| Formula | Case | Functional | Remark | Result |
|---|---|---|---|---|
| H-terminated Si(111) (one H per surface Si atom) | reaction Si-H* + ZrCl4 → Si-ZrCl3* + HCl (ligand exchange on a hydrogen-ended surface), calculated in a cell of 1.15 square nanometers | r²SCAN+rVV10 | not checked against measurements | E$_{act}$ (adsorbed reactants → TS) 1.98 eV; ΔE‡ relative to separated reactants 1.60 eV; reverse activation energy relative to the adsorbed products 0.33 eV; overall activation energy (maximum energy increase from any state to any later state, including desorption) 1.98 eV |
| α-cristobalite SiO2(101) with 4.9 single silanols per nm² | etch step (*O)Si(OH)3 + H2O(g) + NH3(g) → *OH + NH3(g) + Si(OH)4(g) (H2O breaking the last Si-O back bond, with NH3 as the proton's relay; once the site has reacted with 2 H2O), 1.63 nm² cell | HSE06-D3(BJ)//r²SCAN+rVV10 | r2SCAN+rVV10 missed its lab check on barriers | E$_{act}$ (adsorbed reactants → TS) 1.22 eV; E(TS) − E(separated reactants) -0.07 eV; reverse activation energy from an intermediate 0.90 eV; overall activation energy (maximum energy rise from any state to any later state, desorption included) 2.01 eV |